Calculated properties

Compound, Theory, Remark, Result
amorphous In-Ga-O (In:Ga = 1:2) containing one interstitial H2 molecule, HSE06 (relaxed in HSE06), a learned potential made the glass; not checked against measurements, "standard deviation over sites beside voids of the lowest single-hop barrier (charge 0, H2 moves to another place) 0.48 eV"
O2 interstitial in amorphous InGaZnO4 with a low mass density of 5.53 g cm⁻³, DD-PBE0, a learned potential made the glass; not checked against measurements; it may sooner change its charge at most sites; a lower hop is often missed; one hop doesn't show how mobile it is, "standard deviation over sites beside voids of the lowest single-hop barrier (charge 0, O2 moves to another place) 0.98 eV"
an interstitial N2 molecule in amorphous In-Ga-Zn oxide (In:Ga:Zn = 2:1:2), DD-PBE0, a learned potential made the glass; not checked against measurements; a lower hop is often missed; one hop doesn't show how mobile it is, "standard deviation over sites beside voids of the lowest single-hop barrier (charge 0, N2 moves to another place) 0.68 eV"
amorphous In-Zn-O (In:Zn = 1:1) containing one interstitial N2 molecule, HSE06 (relaxed in HSE06), a learned potential made the glass; not checked against measurements; a lower hop is often missed; one hop doesn't show how mobile it is, "standard deviation over sites beside voids of the lowest single-hop barrier (charge 0, N2 moves to another place) 0.77 eV"
amorphous In-Ga-O (In:Ga = 1:1) containing one interstitial N2 molecule, HSE06 (relaxed in HSE06), a learned potential made the glass; not checked against measurements; a lower hop is often missed; one hop doesn't show how mobile it is, "standard deviation over sites beside voids of the lowest single-hop barrier (charge 0, N2 moves to another place) 1.03 eV"